DFT results

According to transition-state theory on HSE06-D3(BJ)//r2SCAN+rVV10, the reaction MoO2Cl2 → MoO2Cl* + Cl* (dissociative adsorption) on pristine anatase TiO2(101) (1.16 nm² cell) (remark: r2SCAN+rVV10 missed its lab check on barriers; a lower path may exist) has a log10 of the rate constant of crossing the barrier in s⁻¹ (from the adsorbed state, 100 °C) of 8.1, a log10 of the rate constant of crossing the barrier in s⁻¹ (from the adsorbed state, 200 °C) of 9.0, a log10 of the rate constant of crossing the barrier in s⁻¹ (from the adsorbed state, 300 °C) of 9.6 and a log10 of the rate constant of crossing the barrier in s⁻¹ (from the adsorbed state, 400 °C) of 10.0. At the r2SCAN+rVV10 level, polar o-ZrO2 with 3.12% of the cations replaced by Be and 1.56% of the O sites left vacant as compensation ((001) film at +2% biaxial strain, one quasi-random Zr31BeO63 cell, single domain, axis 1 the long one and 3 along the polarization as counted from fluorite) (remark: not checked against measurements) shows a piezoelectric constant d33,f of a clamped film (along its normal) of -16.16 pm/V. At the HSE06 on r2SCAN geometries level, an O atom (neighbours Zn at 1.88 Å (which has 3 O), Zn at 1.92 Å (4 O), In at 2.08 Å (6 O); 2.48 Å from the defect) with the most spin in its sphere at interstitial H (charge 0; as H on metal; nearest metals Zn at 1.6 Å, In at 2.1 Å, Zn at 3.2 Å, In at 3.5 Å and Ga at 3.6 Å) in low-density a-InGaZnO4 model with ρ = 4.75 g·cm⁻³ (remark: a learned potential made the glass; the structure isn't a minimum in HSE06; this form is never the stable one in HSE06) shows an isotropic ¹⁷O hyperfine coupling of -33.0 MHz, a principal ¹⁷O hyperfine value (smallest in size) of 2.0 MHz, a principal ¹⁷O hyperfine value (middle in size) of 3.0 MHz and a principal ¹⁷O hyperfine value (largest in size) of -104 MHz. According to PBE0-D3(BJ)//ωB97X-D3(BJ), the gas-phase dissociative ionization e⁻ + Y(iPr-fmd)2 → Y(iPr-fmd) + iPr-fmd⁺ (rearranged) + 2 e⁻ (iPr-fmd: N,N'-diisopropylformamidinato) (remark: not checked against measurements) has a thermochemical threshold energy at 0 K of 10.47 eV. At the scalar-relativistic r2SCAN level, the Co–Os pair (neutral atoms, isolated) (lowest electronic state found) shows an energy of the next electron configuration found above the lowest (0.9 Å apart) of 0.52 eV, an energy of the next electron configuration found above the lowest (1 Å apart) of 0.18 eV, an energy of the next electron configuration found above the lowest (1.1 Å apart) of 0.04 eV, an energy of the next electron configuration found above the lowest (1.2 Å apart) of 0.26 eV, an energy of the next electron configuration found above the lowest (1.3 Å apart) of 0.35 eV and an energy of the next electron configuration found above the lowest (1.4 Å apart) of 0.26 eV. According to r2SCAN ΔSCF on r2SCAN+rVV10 geometries, a C atom (in CO; bonded to O, and to Ru of the surface) of the adsorbed product of the step Ni(CO)4 → Ni(CO)3* + CO* on clean (0001) surface of ruthenium (coverage 0.99 per nm²) (remark: not checked against measurements; the product may have lower forms) has a core-level C 1s binding-energy shift (relative to C bonded to O and Ni in gaseous Ni(CO)4, after adding the adsorbate-free surface's work function) of -3.40 eV, an initial-state part of the C 1s shift (relative to C bonded to O and Ni in gaseous Ni(CO)4, after adding the adsorbate-free surface's work function) of -0.27 eV and a final-state (screening) part of the C 1s shift (relative to C bonded to O and Ni in gaseous Ni(CO)4, after adding the adsorbate-free surface's work function) of -3.13 eV. According to transition-state theory on r2SCAN+rVV10, the etch step (*O)2(*SiH)SiF + HF(g) → (*O)2SiF2 + *SiH2 (HF breaking the Si-Si dimer bond; O inserted in two of its back bonds) on Si(100)-(2×1) slab fully H-capped at the dimers, one H per dimer atom (1.18 nm² cell) (remark: this method missed its lab check on barriers) has a log10 of the rate of crossing the barrier in s⁻¹ (from the gas at 1 Torr, per free site, 25 °C) of -16.7, a log10 of the rate of crossing the barrier in s⁻¹ (from the gas at 1 Torr, per free site, 250 °C) of -8.3, a log10 of the rate of crossing the barrier in s⁻¹ (from the gas at 1 Torr, per free site, 600 °C) of -3.7, a log10 of the rate constant of crossing the barrier in s⁻¹ (from the adsorbed state, 25 °C) of -11.8, a log10 of the rate constant of crossing the barrier in s⁻¹ (from the adsorbed state, 250 °C) of -1.6 and a log10 of the rate constant of crossing the barrier in s⁻¹ (from the adsorbed state, 600 °C) of 3.8. At the r2SCAN ΔSCF on r2SCAN+rVV10 geometries level, an O atom (in a molecule with no bond to the surface; bonded to H and C; donating an H bond to O) of intact adsorbed acetylacetone (enol) on TMS-functionalized α-cristobalite SiO2(101) with 2.4 O-TMS and 2.4 OH per nm² (coverage 0.61 per nm²) (remark: its lab check passed, but had no case like this; one of several forms of this termination; at best metastable, as a reacted form is lower) shows a core-level O 1s binding energy (from the vacuum level of the adsorbate-free surface, calibrated to one measured line) of 538.48 eV, a core-level O 1s binding-energy shift (relative to the substrate's own line) of 1.22 eV, an initial-state part of the O 1s shift (relative to the substrate's own line) of 1.33 eV and a final-state (screening) part of the O 1s shift (relative to the substrate's own line) of -0.11 eV.